First-principles data

According to LDA+U, a rhombohedral AuCoS2(10-10) slab (R-3m) (5.7 Å film) has an electron work function of 5.5 eV. At the PBEsol level, orthorhombic Au8AgIn2 (Immm) shows an average volume per atom of 18 A^3/atom.